{"formula": "CdPb3Se4", "sg": "Amm2, #38", "xc": "rev-vdW-DF2", "me* [m₀]": 0.13}
{"formula": "HfIn2MgO6", "sg": "R-3, #148", "case": "-1.5% uniaxial strain along [1-100]", "xc": "GLLB-SC", "me* [m₀]": 0.40}
{"formula": "trigonal Se", "case": "+1.5% shear strain between [11-20] and [0001]", "xc": "r²SCAN+D3(BJ)", "remark": "doubtful: it relaxed to a cell whose proportions differ from the given one's by over 8%", "me* [m₀]": 0.22}
{"formula": "B7NP6", "sg": "I-4m2, #119", "case": "-1.5% biaxial strain in the (001) plane", "xc": "r²SCAN", "me* [m₀]": 0.33}
{"formula": "tetragonal CaTiO3", "sg": "I4/mcm", "case": "+0.8% uniaxial strain along [100]", "xc": "r²SCAN", "remark": "doubtful", "me* [m₀]": 0.87}
{"formula": "AlAs2In4P3", "sg": "Imm2, #44", "xc": "GGA-PBEsol", "me* [m₀]": 0.05}
{"formula": "AtCl3Si", "sg": "Pmn21, #31", "xc": "rev-vdW-DF2", "me* [m₀]": 0.73}
{"formula": "CaCl6Ti", "sg": "R-3m, #166", "xc": "r²SCAN", "me* [m₀]": 3.57}
{"formula": "BaTi2O5", "sg": "Pnma", "case": "+1.6% uniaxial strain along [010]", "xc": "r²SCAN", "me* [m₀]": 2.35}
{"formula": "CsScTe2", "sg": "P63/mmc, #194", "xc": "GGA-PBEsol", "me* [m₀]": 0.53}
{"formula": "AlIn3N5Sc", "sg": "Imm2, #44", "xc": "HSE", "me* [m₀]": 0.18}
{"formula": "P", "sg": "R-3m, #166", "case": "at 2 GPa", "xc": "r²SCAN+D3(BJ)", "me* [m₀]": 0.32, "experimental value": "P (black phosphorus, Cmce) at ambient pressure: electron mass 0.362 m_e (single crystal, cyclotron mass, field perpendicular to ab plane, 1.3-3.2 meV, cyclotron resonance)"}